First-principles data

Calculations on Y3LuZr2P6 (Amm2) with r2SCAN yield a formation enthalpy of -1.73 eV per atom.
With SG4, we obtain for CaScSe2 (P4/mmm) a D(E) averaged from about 0.2 eV below to about 0.2 eV above E_F of 0.390 states/eV per atom and a ⟨v_F⟩ of 5.929 10⁵ m/s.
With MACE-MPA-0 (machine-learned potential), we obtain for BaIrNiCu (R3m) a bulk modulus of 78 GPa.
With SevenNet-0 (machine-learned potential), we obtain for CaLaZnNbO6 (P1) a volume of 12.9 Å^3/atom.